DFT results

compound; symmetry; theory; result
rhombohedral Cu2C; R-3m; DFT (r2SCAN); volume 11 Å³/atom
monoclinic Sn3SbAs; C2/m; r²SCAN+rVV10; volume 26 Å³/atom
ZnBe3Mo4N8; Pm; DFT (r2SCAN); "density 6.62 g/cm³; energy above competing phases 35 meV/atom; cohesive energy 5.37 eV/atom"
orthorhombic CaSiN2; Cmce; AFQMC on cohesion (against r²SCAN); correction by AFQMC to the cohesive energy -0.05 eV per atom
Ga3Br5; C2/m; r²SCAN+rVV10; "density 3.95 g/cm³; energy above competing phases 76 meV/atom; cohesive energy 2.77 eV/atom"
CaSi2O5; Pbam; DFT (r2SCAN); "density 3.84 g/cm³; energy above competing phases 141 meV/atom; cohesive energy 6.24 eV/atom"
monoclinic YAl3S6; Cc; r²SCAN+rVV10; volume 22 Å³/atom
monoclinic Hf3TaGaSi; C2; DFT (r2SCAN); formation energy -0.6 eV/atom
tetragonal Rb3KAl4F16; P-4; DFT (r2SCAN); net magnetic moment 0.0 μB/atom
monoclinic BiInS2(2 0 -1) surface; P21/m; r²SCAN+rVV10; work function 5.0 eV
monoclinic GaCrGeS5; P2/c; r²SCAN+rVV10; formation energy -0.7 eV/atom
monoclinic LaY2GaO6; P21; DFT (r2SCAN); net magnetic moment 0.0 μB/atom
trigonal Fe2NbN2; P-3; r²SCAN+rVV10; "density 6.78 g/cm³; energy above competing phases 315 meV/atom; cohesive energy 5.59 eV/atom; states at Fermi level 0.36 per eV per atom"
cubic V6IrSi; Pm-3; the RPA on formation and cohesion (on r²SCAN's orbitals); formation energy by the RPA -0.46 eV per atom
rhombohedral VPt2Al3; R-3m; DFT (r2SCAN); volume 15 Å³/atom
triclinic Sr5VSb4; P1; DFT (r2SCAN); calculated band gap 0.2 eV